DFT results

We ran PW91 on Nb2Ta4TiHfC8 in P-1, no. 2 (remark: doubtful: it includes the strain energy of another functional's geometry) and found that its mixing energy relative to TiTa2NbC4 and HfTa2NbC4 in the C2/m structure is 3.565 meV per atom.